First-principles data

Experiment gives CdS (P63mc) an electron affinity of 4.5 eV. When the (10-10) surface of wurtzite CdS (P63mc) (3.6 Å film) is calculated with GGA-PBE, the electron affinity is 3.82 eV.
When the (0001) surface plane of hcp Zn (7.0 Å thick film) is calculated with GGA-PBEsol (remark: doubtful: the k-mesh, or the interpolation on it, may be too coarse), the density of states within about 0.2 eV of the Fermi level is 0.256 states/eV per atom.
When the (111) surface plane of alpha′-Ag3In (Pm-3m) (4.9 Å thick film) is calculated with PBE+D3(BJ) (remark: doubtful: it includes the strain energy of another functional's geometry), the surface energy is 1.03 J/m².
When P(S) (next to 3 V) in WVS4 (P-6m2) (P doping level: 25%) is calculated with GGA-PBEsol, the density of states within about 0.4 eV of the Fermi level is 0.563 states/eV per atom, the net spin moment of the cell is 0.001 μB and the largest spin moment on one atom is 0.001 μB.
We ran GGA-PBE on Zr(Ta) in LuTaO4 (P2/c) (substitution level 1/4) and found that its lattice constant a is 5.046 Å, its lattice constant b is 5.760 Å, its lattice constant c is 5.285 Å, its mean distance from the doped site to its 6 nearest neighbours is 2.121 Å and its change in volume per atom is 1.645 %.
When Si(i) (q = 0) in α-ZrSi (Pnma) (32-atom supercell, Zr-rich conditions) is calculated with PET-OMat-S (machine-learned potential), the defect formation energy is 5.80 eV.
When Nb8CN7 (P-3m1) is calculated with SevenNet-0 (machine-learned potential), the volume is 11.0 Å³ per atom.
When rhombohedral K2Sn2O3 is calculated with PBE+D3(BJ), the energy of formation is -1.52 eV per atom.
When the (110) surface plane of Fe3Al (Fm-3m) (6.0 Å thick film) is calculated with GGA-PBEsol, the mean distance to the nearest neighbour is 2.421 Å, the distance between the film's outermost nuclei is 4.235 Å and the shortest distance between two atoms is 2.378 Å.
We ran HSE on the (11-20) surface of Ga2AlAs3 (P3m1) (4.0 Å film) and found that its ionization potential is 5.78 eV.
When InGaAlP3 (Imm2) is calculated with GGA-PBE, the bulk modulus is 72 GPa.
We ran PET-OMAD-S+D3(BJ) (machine-learned potential) on Zn2PBr (R3m) and found that its volume is 22.0 Å³ per atom.
We ran MACE-MPA-0 (machine-learned potential) on v(Ru) (q = 0) in MgRuSn4 (I4/mcm) (24-atom supercell, elemental reference states) and found that its defect formation energy is 1.64 eV.
When the (11-20) surface of CaCd2As2 (P-3m1) (8.9 Å film) is calculated with HSE06@PBE, the electron affinity is 3.68 eV.
When Hg2Zn3S4Se (Imm2) is calculated with GGA-PBEsol, the energy of formation is -0.52 eV per atom.
We ran PET-OMat-S (machine-learned potential) on As substituting for S (site 2 of 2) in SnSSe (P3m1) (1 in 8) (remark: doubtful: it includes the strain energy of another functional's geometry) and found that its substitution energy is 1.55 eV.
When the (10-10) surface plane of TiMoN2 (P-3m1) (9.8 Å thick film) is calculated with r2SCAN+SOC, the density of states within about 0.2 eV of the Fermi level is 0.412 states/eV per atom.
When Li4AgCl3Br2 (Immm) is calculated with GGA-PBEsol, the mean electronic relative permittivity is 3.673 and the long-wavelength refractive index (mean over directions) is 1.917.
We ran SevenNet-0+D3(BJ) (machine-learned potential) on ordered Sn0.5Ge0.5O2 (P-42_1m) and found that its energy of formation is -1.75 eV per atom.
When Rb2MoO4 (P-1) is calculated with GGA-PBEsol, the calculated widest gap near the Fermi level is 4.399 eV and the calculated gap between filled and empty levels is 4.399 eV.
Experiment gives Al0.5In0.5N (alloy, wurtzite, P63mc) an optical gap of 2.56 eV (film, sputtered on sapphire, degenerate n-type 10^20-10^21 cm-3, Burstein-Moss shifted). When InAlN2 (P3m1) is calculated with LAK, the calculated band gap is 1.70 eV.
In experiments on the (001) surface of Au (Fm-3m), the work function is 5.47 eV (fcc, single crystal, (001) face). When the (001) surface of Au (Fm-3m) (16.3 Å film) is calculated with GGA-PBEsol, the work function is 5.23 eV.
We ran PET-OMAD-S (machine-learned potential) on Sc6AlGa3N10 (Amm2) and found that its bulk modulus is 211 GPa.
When the (110) surface plane of TiMoRe2 (Fm-3m) (8.8 Å thick film) is calculated with r2SCAN+SOC, the density of states within about 0.2 eV of the Fermi level is 0.770 states/eV per atom.
We ran PW91 on ordered Na0.25Li0.75H (Pm-3m) and found that its calculated band gap is 3.53 eV.
When HfSeTe (P3m1) is calculated with PW91, the density of states within about 0.2 eV of the Fermi level is 0.219 states/eV per atom and the mean Fermi velocity is 4.200 10⁵ m/s.
We ran PET-MAD-S 1.6 (machine-learned potential) on the (100) surface plane of LaAl4 (I4/mmm) (8.7 Å thick film) and found that its surface energy is 1.03 J/m².
We ran GGA-PBEsol on Pb4SSeTe2 (P-1) and found that its volume is 30.1 Å³ per atom.
We ran GGA-PBE on the (100) surface plane of TaNbO5 (Pmn2_1) (7.7 Å thick film) and found that its ionization potential is 6.51 eV.
We ran r²SCAN on MnCoPdNi (Pmmm) and found that its density of states within about 0.4 eV of the Fermi level is 0.593 states/eV per atom, its spin polarisation near the Fermi level is -50.66 % and its largest spin moment on one atom is 3.787 μB.
We ran GGA-PBEsol on N(O) (site 4 of 4) in Y2TaNbO8 (C2) (substitution level 1/16) and found that its substitution energy is 5.45 eV.
When the (100) surface plane of InGa2P3 (I-4m2) (3.9 Å thick film) is calculated with HSE06@PBE, the calculated band gap is 2.35 eV.